AlH3(N(CH3)3) on F-precovered Ru(0001), 11.8 F per nm², surface cell area 1.02 nm² by rev-vdW-DF2 (remark: an adsorbed state may be short-lived; it may split as it lands) -> shortest bond from adsorbate Al to surface Ru 2.55 Å, shortest bond from adsorbate H to surface Ru 1.71 Å, Al-N bond length within the adsorbate 1.94 Å, C-N bond length within the adsorbate 1.50 Å, longest Al-H bond length within the adsorbate 1.79 Å